[rigid-ion Morse (force field)] SnSiO4 [Cmmm], (010) surface, 9.8 Å film: surface energy = 2.02 J/m²